Relaxed structures from a DFT study of these cases:
- the reaction Al* + Hacnac(g) → Al(acnac)* + H* (on O) (acnac = 4-iminopent-2-en-2-olate) at a top Al atom (originally bonded to 3 O) on bare α-Al2O3(0001)
- a top Al atom (originally bonded to 3 O) carrying 1 acnac (the surface has 1 H on its O atoms; acnac = 4-iminopent-2-en-2-olate) on bare α-Al2O3(0001)

They can include metastable forms and reference structures, such as a clean host or a free molecule. Learned potentials proposed many of the starting structures, and made any amorphous part.

A slab (Al56C5H9NO85), relaxed in r2SCAN+rVV10 with the first 35 atoms held:
156
Lattice="12.5758 0 0 -6.2879 10.891 0 0 0 27.5" pbc="T T F"
Al 0.001 0 6
Al 8.085 1.556 6
Al 3.594 3.112 6
Al -0.897 4.668 6
Al 7.187 6.224 6
Al 2.696 7.78 6
Al -1.796 9.335 6
O 11.002 0.59 6.137
O 1.299 1.069 6.137
O 3.871 1.453 6.137
O 6.511 2.146 6.137
O 9.383 2.625 6.137
O -0.621 3.009 6.137
O 2.019 3.702 6.137
O 4.892 4.181 6.137
O 7.464 4.565 6.137
O -2.472 5.258 6.137
O 0.401 5.737 6.137
O 2.972 6.121 6.137
O 5.612 6.814 6.137
O -4.091 7.293 6.137
O -1.519 7.677 6.137
O 1.121 8.369 6.137
O 3.994 8.848 6.137
O 6.565 9.233 6.137
O -3.37 9.925 6.137
O -0.498 10.404 6.137
O 2.074 10.789 6.137
Al 5.391 1.038 7.002
Al 0.899 2.594 7.002
Al 8.984 4.149 7.002
Al 4.492 5.705 7.002
Al 0.001 7.261 7.002
Al -4.491 8.817 7.002
Al 3.594 10.373 7.002
Al 2.698 0.52 7.286
Al 10.787 2.083 7.277
Al 6.285 3.637 7.285
Al 1.796 5.182 7.286
Al -2.696 6.74 7.287
Al 5.393 8.291 7.283
Al 0.892 9.852 7.284
O 4.289 0.059 8.287
O 6.816 0.553 8.308
O 9.578 0.926 8.278
O -0.225 1.598 8.282
O 2.304 2.113 8.28
O 5.11 2.484 8.289
O 7.862 3.185 8.273
O 10.376 3.667 8.269
O 0.613 4.044 8.267
O 3.384 4.738 8.28
O 5.885 5.238 8.275
O 8.692 5.604 8.278
O -1.109 6.289 8.274
O 1.398 6.782 8.28
O 4.195 7.18 8.302
O 6.97 7.841 8.277
O -3.084 8.339 8.285
O -0.284 8.715 8.284
O 2.48 9.395 8.297
O 4.997 9.901 8.28
O -4.766 10.259 8.27
Al 8.083 1.605 9.162
Al 3.597 3.119 9.188
Al -0.9 4.668 9.164
Al 7.181 6.221 9.179
Al 2.666 7.759 9.202
Al -1.791 9.33 9.188
Al -6.249 10.874 9.174
Al 3.596 10.374 9.475
Al 5.385 1.03 9.6
Al 0.915 2.591 9.608
Al 8.982 4.167 9.62
Al 4.489 5.706 9.598
Al -0.009 7.247 9.591
Al -4.48 8.806 9.587
O 1.093 0.943 10.447
O 9.189 2.49 10.447
O -0.62 3.229 10.402
O -2.28 5.155 10.442
O 11.088 0.447 10.515
O 3.878 1.654 10.488
O 6.706 2.018 10.482
O 2.212 3.598 10.451
O 4.712 4.09 10.491
O 7.449 4.772 10.457
O 0.215 5.639 10.486
O 2.981 6.346 10.493
O 5.782 6.707 10.486
O 8.299 7.195 10.477
O -1.507 7.875 10.494
O 1.283 8.24 10.487
O 6.585 9.434 10.467
O -3.197 9.81 10.492
O -0.669 10.306 10.499
O 8.492 0.056 10.63
O 3.809 8.847 10.55
Al 10.834 2.141 11.368
Al 2.669 0.544 11.504
Al 6.3 3.645 11.505
Al 1.761 5.13 11.503
Al -2.707 6.7 11.482
Al 5.427 8.282 11.518
Al 0.877 9.823 11.552
Al 0.011 0.016 11.776
Al 8.05 1.615 11.768
Al 3.554 3.096 11.777
Al -0.914 4.629 11.757
Al 7.204 6.195 11.762
Al 2.661 7.727 11.819
Al -1.815 9.331 11.768
Al 3.581 10.265 12.036
O -0.411 1.563 12.532
O 10.481 3.519 12.523
O 6.96 0.469 12.637
O 9.624 1.069 12.644
O 2.404 2.016 12.611
O 5.107 2.694 12.624
O 7.73 3.108 12.649
O 0.598 4.179 12.597
O 3.181 4.628 12.636
O 6.071 5.111 12.642
O 8.71 5.769 12.589
O -1.316 6.15 12.643
O 4.217 7.341 12.624
O 6.802 7.727 12.638
O -2.916 8.207 12.635
O 2.289 9.281 12.617
O 5.151 9.792 12.576
O -4.775 10.469 12.644
O -2.208 10.858 12.638
O 1.54 6.627 12.655
Al -0.031 7.236 12.743
O -0.304 8.903 12.655
Al 5.374 1.037 12.794
Al 4.49 5.683 12.767
Al -4.486 8.808 12.75
Al 0.858 2.567 13.2
Al 9.003 4.173 13.175
H 9.968 1.373 13.497
H 5.909 10.75 14.73
H -0.124 5.011 14.894
O 0.542 2.414 14.966
N 9.546 4.517 14.985
H -3.029 5.53 15.086
C -0.573 1.873 15.377
C -1.892 3.992 15.399
C 10.82 2.578 15.489
C 12.048 0.409 15.664
H 9.909 2.018 15.675
C -0.76 4.891 15.778
H 11.14 0.049 16.146
H -1.138 5.873 16.07
H 0.335 0.209 16.302
H -0.139 4.471 16.565
